* O interstitial in amorphous In-Ga-O (In:Ga = 1:5): HSE06 (relaxed in HSE06) (remark: a learned potential made the glass; not checked against measurements; it may sooner change its charge at most sites; a lower hop is often missed) standard deviation over sites of the lowest single-hop barrier (charge 0, the O-O bond passes to another pair of O) 0.17 eV
* wurtzite GaN (space group P63mc), Si on Ga's site next to a vacancy of Ga, net spin 1 μB at charge +1 and 2 μB at charge 0: HISS (remark: the spin is unsure; may be a broken-symmetry spin state) mass-weighted displacement ΔQ between the charge states (+1/0) 1.84 amu^½ Å, largest displacement of an atom between the charge states (+1/0) 0.13 Å
* AlH(CH3)2* → Al(CH3)2* + H* on Ni-precovered Al/Ni-terminated NiAl(110) (22.4 Ni/nm²), 0.94 nm² cell: optB88-vdW//rev-vdW-DF2 (remark: the same calculation in rev-vdW-DF2 missed its lab check on clean surfaces' barriers; the surface itself rearranges; the program warned about an electronic state; the layer rearranges into a higher form than its reference, and a lower one may exist; an adsorbed state may be short-lived; it may split as it lands) activation barrier from the adsorbed reactant 0.28 eV
* aqueous oxidation of the Si-H bond of SiF3-H by peracetic acid with HF, 3 further explicit waters, etchant at 1 mol/L, its parts already together, multistep oxidation: PBE0-D3(BJ)/SMD//B3LYP-D4 (remark: this method missed its lab check) Gibbs energy of the reactant complex relative to the separated reactants (25 °C) 20.3 kJ/mol, Gibbs energy of the first transition state relative to the separated reactants (Si-O forms and 3 H transfers, 25 °C) 28.1 kJ/mol, Gibbs energy of the first intermediate relative to the separated reactants (adduct, 25 °C) 25.5 kJ/mol, Gibbs energy of the second transition state relative to the separated reactants (Si-F forms and H transfer, 25 °C) 46.5 kJ/mol, Gibbs energy of the second intermediate relative to the separated reactants (adduct, 25 °C) 40.8 kJ/mol, Gibbs energy of the third transition state relative to the separated reactants (H-O forms, Si-H breaks and O-O breaks, 25 °C) 67.1 kJ/mol
* O on C's site with added H near the interface of nitrided SiO2 on the polar faces of 4H-SiC, 3.3 Å into the 4H-SiC from interface 1, the Si face, (0001), of 4H-SiC against nitrided SiO2: DFT (r2SCAN) (remark: one site in one model; one charge is only metastable; the same calculation in HSE06 missed its lab check) transition level above valence band of 4H-SiC (+3/+1) -0.16 eV, transition level above valence band of 4H-SiC (+2/+1) -1.44 eV, transition level above valence band of 4H-SiC (0/-1) 2.64 eV
* amorphous Ga-Zn-O with Ga:Zn = 1:1, O atom (bonded to 2 Ga and 1 Zn; 3.79 Å from the defect) at an O vacancy (charge +2; the missing O was bonded to 2 Ga and 1 Zn; nearest metals Ga at 2.0 Å, Ga at 2.4 Å, Zn at 2.7 Å, Ga at 3.5 Å and Ga at 3.7 Å): DFT (r2SCAN) (remark: such values missed their lab check; a learned potential made the glass) quadrupole coupling C_Q of ¹⁷O 6.71 MHz, field-gradient asymmetry η 0.42
* amorphous In-Zn-O with In:Zn = 2:1, O atom (bonded to 4 In at 2.14 to 2.22 Å), defect-free, quenched sample 8: HSE06 on r²SCAN geometries (remark: such values missed their lab check; a learned potential made the glass) quadrupole coupling C_Q of ¹⁷O 2.08 MHz
* GeO2/Ge(001) stack, O atom (bonded to 1 H at 0.99 Å and 2 Ge at 1.88 to 1.90 Å; bonded to the added H; 4.8 Å into the amorphous GeO2 from the interface) at interstitial H (charge +1; 3.8 Å into the amorphous GeO2 from the interface) in a stack: r²SCAN ΔSCF on HSE06 geometries (remark: atoms' shifts narrowly missed their lab check; one small model of the interface; a final state kept from drawing electrons into an empty level) core-level O 1s binding-energy shift (relative to the same atom without the defect) 2.84 eV
* Mg-doped m-Hf0.75Zr0.25O2 (P21/c), 3.12 cat% Mg, with 1.56% compensating O vacancies, stress-free, one quasi-random Hf23Zr8MgO63 cell: hybrid DFT (HSE06) (remark: not checked against measurements) theoretical band gap (counting any defect levels) 5.2 eV
* Ru(0001), with a full layer of H in fcc hollows, F atom (bonded to C) of intact adsorbed CF, coverage 0.99 per nm²: r²SCAN ΔSCF on r²SCAN+rVV10 geometries (remark: its lab check passed, but had no case like this; at best metastable, as a reacted form is lower; a bond of the surface opens) core-level F 1s binding energy (from the Fermi level, calibrated to one measured line) 685.92 eV
* amorphous In-Ga-Zn oxide (In:Ga:Zn = 1:1:4), O atom (bonded to 1 In, 1 Ga and 1 Zn; 3.27 Å from the defect) at an O vacancy (charge +2; the missing O was bonded to 1 In and 3 Zn; nearest metals Zn at 1.8 Å, Zn at 2.0 Å, Zn at 2.2 Å, In at 2.4 Å and Ga at 3.5 Å): DFT (r2SCAN) (remark: not checked against measurements; a learned potential made the glass; without the cell's charged background, about 0.2 eV higher per unit of positive charge; with the core hole its sign may differ) initial-state O 1s binding-energy shift (relative to its element's mean in the defect-free film) -0.42 eV, initial-state O 1s binding-energy shift (relative to the same atom without the defect) 0.18 eV
* hydroxylated rutile SnO2(110), with 4.7 terminal OH and 4.7 bridging OH per nm², ordered monolayer of the silanetriol C6H8O3Si (O-H* + R-Si(OH)3 → O-Si(OH)2R* + H2O, R = phenyl), 4.66 molecules per nm², 2 per cell: r²SCAN+rVV10 on rev-vdW-DF2 geometries (remark: this kind of calculation missed its lab check; sensitive to the slab's thickness; such changes were mostly too negative; the silanes aren't cross-linked; includes a rearrangement of the surface; may be far off, as the layer closes the slab's gap) change in work function on coating (the step in the vacuum level, with no band bending) -0.19 eV
* wurtzite AlN with Ca on 16.7% of the cation sites and Hf on 16.7% of the cation sites, (0001) film at +2% biaxial strain, one quasi-random Al32Ca8Hf8N48 cell, lowest unconstrained path found for polarization reversal in 48 formula units: HSE06 on r²SCAN+rVV10 geometries (remark: not checked against measurements) switching barrier 39.6 meV per formula unit
* breaking of the Ga-O bond by aqueous F⁻ in gallium silicate modeled as the cluster Ga(OH)2(H2O)-OSi(OH)3, 3 further explicit waters, etchant at 1 mol/L, a path on which the metal first binds the new group: ωB97M-V/SMD//B3LYP-D4 (remark: this method missed its lab check; the metal has fewer neighbors than in many solids, so may react far more easily than its film; the metal may hold too few waters; ωB97M-V's barriers on metals are below measured ones; forms with a further bridge, which can be much lower, were left out) gas-phase electronic part of the Gibbs energy barrier at 25 °C 77.1 kJ/mol, continuum solvation part of the Gibbs energy barrier at 25 °C -7.6 kJ/mol, zero-point part of the Gibbs energy barrier at 25 °C -19.4 kJ/mol, thermal enthalpy part of the Gibbs energy barrier at 25 °C -3.4 kJ/mol, entropic (-TΔS) part of the Gibbs energy barrier at 25 °C 7.5 kJ/mol
* rutile TiO2, iron replacing titanium, charge -1, spin 5/2, about D2h symmetry, nucleus: Fe with 6 O at 2.00 to 2.02 Å, part of the defect and with the most spin: hybrid DFT (HSE06) (remark: transition-metal guests' couplings missed their lab check; the orbital term is left out, and may be large) principal ⁵⁷Fe hyperfine value (smallest in size) -20.5 MHz, principal ⁵⁷Fe hyperfine value (middle in size) -20.6 MHz, principal ⁵⁷Fe hyperfine value (largest in size) -20.8 MHz, core-polarization part of the isotropic ⁵⁷Fe hyperfine coupling -30.0 MHz
* amorphous oxide with a metal composition of In:Ga:Zn = 3:2:1, O atom (neighbours Ga at 1.85 Å (which has 4 O), Zn at 1.95 Å (4 O), In at 2.16 Å (5 O)), defect-free, quenched sample 1, 1 eV broadening, energy scale calibrated to ZnO's measured peak: r²SCAN with half a core hole (remark: such values missed their lab check; a learned potential made the glass) onset of the O K-edge absorption (where the cross-section reaches 0.25 Mb) 531.40 eV, centroid of the O K-edge absorption (over 528 to 548 eV) 538.74 eV, peak energy of the O K-edge absorption (1st of 3 peaks) 534.2 eV, peak energy of the O K-edge absorption (2nd of 3 peaks) 538.0 eV, peak energy of the O K-edge absorption (3rd of 3 peaks) 544.9 eV